Simulation summary

The reaction Hf(NEtMe)4 → C12H31HfN4* + H* (by C-H scission; Hf(NEtMe)4 = tetrakis(ethylmethylamido)hafnium) at a full inhibitor layer of acetylacetone (enol) (bound by Hacac → C5H7O2* + ½ H2; 2.5 per nm²) on bare Ru(0001) slab (cell footprint 1.57 nm²) was studied in rev-vdW-DF2//r²SCAN+rVV10 (remark: not checked against measurements; an unconfirmed saddle; the inhibitors move aside, over an unknown barrier), where its TS energy relative to separated reactants equals 0.81 eV, its activation energy E$_{a}$ referenced to the adsorbed state equals 1.81 eV and its shift of the transition-state energy by the inhibitor, inhibited less uninhibited surface, each at its best site equals 3.52 eV.
Within r²SCAN+rVV10, the reaction Si-C + H2O → Si-OH + H-C of one molecule with one Si-C bond in amorphous SiC:H with a hydrogen content of 42 at.% (simulation cell Si$_{40}$C$_{44}$H$_{60}$) (site: one bond selected for low TS energy, length: 1.9 Å, attacked Si neighbours: 4 C, leaving C neighbours: 4 Si, angles to the bond at C: 86°, 121°, 122°) (remark: barely checked against measurements; the glass is a bond-switching model; probably about 0.2 eV too low, to judge by coupled cluster on molecules) is found to have an E$_{TS}$ (vs. free gas + empty glass) of 1.09 eV and an activation energy E$_{a}$ from the lowest-energy pre-reaction state at the bond of 1.40 eV.
The reaction [C2H3O2]* + MoO2Br2 → Br* + [C2H3O2]MoO2Br* at a full inhibitor layer of acetic acid (bound by AcOH → C2H3O2* + ½ H2; 5.6 per nm²) on pristine (100) surface of TiN (cell footprint 1.78 nm²) was studied in r²SCAN+rVV10 (remark: not checked against measurements; from a constrained structure, not a true saddle; the constraint may raise the top), where its TS energy relative to separated reactants equals 0.37 eV.
The reaction O-[C3H9Si]* + HfCl4 → O-HfCl3* + [C3H9Si]Cl at a full inhibitor layer of (dimethylamino)trimethylsilane (bound by SiMe3(NMe2) + H* → SiC3H9* + C2H7N; 2.0 per nm²), less one molecule per cell, on β-Si$_{3}$N$_{4}$(0001) with surface group densities of 6.0 nm⁻² (OH) and 6.0 nm⁻² (NH) (cell footprint 1.50 nm²) was studied in rev-vdW-DF2//r²SCAN+rVV10 (remark: not checked against measurements; the slab has a lower form), where its TS energy relative to separated reactants equals 1.77 eV, its activation energy E$_{a}$ referenced to the adsorbed state equals 3.37 eV, its reaction energy with the products still adsorbed, referenced to the separated reactants equals 0.00 eV and its net reaction energy with reactants and products at infinite separation equals 0.55 eV.